crystal & space group & method & result & measured \\
\hline
FePt$_6$Y & P4/mmm & r2SCAN with spin–orbit coupling & magnetic anisotropy constant -5.44 MJ/m³; magnetic anisotropy energy -4.3 meV per magnetic atom & - \\
CoNi$_2$Sc$_4$ & R$\bar{3}$m & r2SCAN with spin–orbit coupling & magnetic anisotropy constant 0.012 MJ/m³; magnetic anisotropy energy 0.0094 meV per magnetic atom & - \\
In$_2$N$_2$Ti$_3$V & P3m1 & r2SCAN with spin–orbit coupling & magnetic anisotropy constant 0.10 MJ/m³; magnetic anisotropy energy 0.072 meV per magnetic atom & - \\
MnPt$_{12}$Sn$_3$ & P4/mmm & r2SCAN with spin–orbit coupling & magnetic anisotropy constant 0.80 MJ/m³; magnetic anisotropy energy 1.3 meV per magnetic atom; magnetic anisotropy field 8.6 T; magnetic hardness parameter 4.27; bound on the energy product 11 kJ/m³ & - \\
Co$_3$Ni$_2$Ta$_2$ & C2/m & r2SCAN with spin–orbit coupling & magnetic anisotropy constant 0.38 MJ/m³; magnetic anisotropy energy 0.068 meV per magnetic atom; magnetic anisotropy field 2.4 T; magnetic hardness parameter 1.71; bound on the energy product 32 kJ/m³ & - \\
CuPt$_3$Rh & P2$_1$/m & r2SCAN with spin–orbit coupling & magnetic anisotropy constant 6.07 MJ/m³; magnetic anisotropy energy 2.7 meV per magnetic atom; magnetic anisotropy field 62 T; magnetic hardness parameter 11.23; bound on the energy product 12 kJ/m³ & - \\
FeLiMo$_2$O$_8$ & P$\bar{1}$ & r2SCAN with spin–orbit coupling & magnetic anisotropy constant 0.053 MJ/m³; magnetic anisotropy energy 0.053 meV per magnetic atom & - \\
MnCoGa2 & P4/mmm & r2SCAN with spin–orbit coupling & magnetic anisotropy constant -0.63 MJ/m³; magnetic anisotropy energy -0.10 meV per magnetic atom & - \\
L10 FeNi & P4/mmm & r2SCAN with spin–orbit coupling & magnetic anisotropy constant 0.13 MJ/m³; magnetic anisotropy energy 0.0094 meV per magnetic atom; magnetic anisotropy field 0.18 T; magnetic hardness parameter 0.22; bound on the energy product 243 kJ/m³ & FeNi (L1_0, P4/mmm): magnetic anisotropy constant 1.3 MJ/m³ (uniaxial Ku, partially ordered, order parameter 0.4) \\
FeGaPd$_6$ & P4/mmm & r2SCAN with spin–orbit coupling & magnetic anisotropy constant -0.26 MJ/m³; magnetic anisotropy energy -0.19 meV per magnetic atom & - \\
Co$_6$NiP$_4$ & P$\bar{6}$m2 & r2SCAN with spin–orbit coupling & magnetic anisotropy constant 0.024 MJ/m³; magnetic anisotropy energy 0.0059 meV per magnetic atom & - \\
NiS$_4$Ti$_2$ & C2/m & r2SCAN with spin–orbit coupling & magnetic anisotropy constant 0.034 MJ/m³; magnetic anisotropy energy 0.024 meV per magnetic atom & - \\